gaseous Ge(SMe)4, name: tetrakis(methanethiolato)germane; binary-encounter-Bethe (BEB) theory on Hartree-Fock orbitals with an ωB97M-V threshold (remark: not checked against measurements); peak total electron-impact ionization cross section 29.1 Å²; electron energy at the peak of the ionization cross section 66 eV
gaseous CoI, name: cobalt monoiodide; binary-encounter-Bethe (BEB) theory on Hartree-Fock orbitals with an ωB97M-V threshold (remark: not checked against measurements; Hartree-Fock's electronic state may differ from DFT's); peak total electron-impact ionization cross section 8.83 Å²; electron energy at the peak of the ionization cross section 54 eV
gaseous Ru(CO)4(PF3), name: tetracarbonyl(trifluorophosphine)ruthenium; binary-encounter-Bethe (BEB) theory on Hartree-Fock orbitals with an ωB97M-V threshold (remark: not checked against measurements; Hartree-Fock's electronic state may differ from DFT's); peak total electron-impact ionization cross section 19.1 Å²; electron energy at the peak of the ionization cross section 101 eV
gaseous CH3CF3, name: 1,1,1-trifluoroethane; binary-encounter-Bethe (BEB) theory on Hartree-Fock orbitals with an ωB97M-V threshold; peak total electron-impact ionization cross section 6.77 Å²
gaseous HfOF2, name: difluorooxohafnium; binary-encounter-Bethe (BEB) theory on Hartree-Fock orbitals with an ωB97M-V threshold (remark: not checked against measurements; Hartree-Fock's electronic state may differ from DFT's); peak total electron-impact ionization cross section 7.32 Å²; electron energy at the peak of the ionization cross section 102 eV
gaseous IrMe3, name: trimethyliridium; binary-encounter-Bethe (BEB) theory on Hartree-Fock orbitals with an ωB97M-V threshold (remark: not checked against measurements; Hartree-Fock's electronic state may differ from DFT's); peak total electron-impact ionization cross section 16.1 Å²; electron energy at the peak of the ionization cross section 72 eV
gaseous Mo(iPrCp)2, name: bis(isopropylcyclopentadienyl)molybdenum; binary-encounter-Bethe (BEB) theory on Hartree-Fock orbitals with an ωB97M-V threshold (remark: not checked against measurements; Hartree-Fock's electronic state may differ from DFT's); peak total electron-impact ionization cross section 42.8 Å²; electron energy at the peak of the ionization cross section 73 eV
gaseous BH2(vinyl), name: vinylborane; binary-encounter-Bethe (BEB) theory on Hartree-Fock orbitals with an ωB97M-V threshold (remark: not checked against measurements); peak total electron-impact ionization cross section 7.27 Å²; electron energy at the peak of the ionization cross section 72 eV
gaseous SbH2(vinyl), name: dihydrido(vinyl)antimony; binary-encounter-Bethe (BEB) theory on Hartree-Fock orbitals with an ωB97M-V threshold (remark: not checked against measurements); peak total electron-impact ionization cross section 10.3 Å²; electron energy at the peak of the ionization cross section 62 eV
gaseous CuCl(C2H4), name: chloro(ethylene)copper; binary-encounter-Bethe (BEB) theory on Hartree-Fock orbitals with an ωB97M-V threshold (remark: not checked against measurements; Hartree-Fock's electronic state may differ from DFT's); peak total electron-impact ionization cross section 10.9 Å²; electron energy at the peak of the ionization cross section 84 eV
gaseous MnCl3, name: manganese trichloride; binary-encounter-Bethe (BEB) theory on Hartree-Fock orbitals with an ωB97M-V threshold (remark: not checked against measurements; its ionization threshold is unsure; Hartree-Fock's electronic state may differ from DFT's); peak total electron-impact ionization cross section 11.6 Å²; electron energy at the peak of the ionization cross section 74 eV
gaseous SnOI2, name: diiodooxotin; binary-encounter-Bethe (BEB) theory on Hartree-Fock orbitals with an ωB97M-V threshold (remark: not checked against measurements); peak total electron-impact ionization cross section 14.4 Å²; electron energy at the peak of the ionization cross section 62 eV
gaseous Ta(OEt)2, name: diethoxotantalum; binary-encounter-Bethe (BEB) theory on Hartree-Fock orbitals with an ωB97M-V threshold (remark: not checked against measurements; Hartree-Fock's electronic state may differ from DFT's; a ground state's spin is unsure); peak total electron-impact ionization cross section 18.8 Å²; electron energy at the peak of the ionization cross section 75 eV
gaseous Mo(CO)2(CNMe), name: dicarbonyl(methyl isocyanide)molybdenum; binary-encounter-Bethe (BEB) theory on Hartree-Fock orbitals with an ωB97M-V threshold (remark: not checked against measurements; Hartree-Fock's electronic state may differ from DFT's); peak total electron-impact ionization cross section 18.6 Å²; electron energy at the peak of the ionization cross section 77 eV
gaseous MgCp2, name: bis(cyclopentadienyl)magnesium; binary-encounter-Bethe (BEB) theory on Hartree-Fock orbitals with an ωB97M-V threshold (remark: not checked against measurements); peak total electron-impact ionization cross section 24.2 Å²; electron energy at the peak of the ionization cross section 70 eV
gaseous SiO, name: silicon monoxide; binary-encounter-Bethe (BEB) theory on Hartree-Fock orbitals with an ωB97M-V threshold; peak total electron-impact ionization cross section 4.46 Å²